Calculated properties

- NbRu (#129): GGA-PBEsol c33 315.9 GPa, c44 71.33 GPa, VRH Poisson's ratio 0.351, longitudinal sound speed in the polycrystalline material 5.681 km s⁻¹, vt (polycrystal) 2.723 km s⁻¹, Debye temperature derived from elastic moduli 364.4 K